Within r2SCAN+rVV10, initially bare amorphous InGaZnO4, after adsorbing 0.9 HCl per nm² (1.16 nm² cell) (remark: from a provisional projection; one patch of a glass that a learned potential made) is found to have a mean ICOHP for Cl-Zn pairs where the added Cl binds to 2 Zn of -1.65 eV and a mean Cl-Zn bond order (ICOBI) for added Cl bonded to 2 Zn of 0.25.